Computed values

Calculations on Cl on O's site in amorphous InGaZnO4 (at an O site originally bonded to Zn at 1.96 Å, In at 2.03 Å, In at 2.08 Å) with HISS (remark: a learned potential made the glass; not checked against measurements; one site in one model; the ion has left its site, so it's more like an interstitial near a neutral vacancy) yield a (+/−) transition level below the conduction band of 0.24 eV.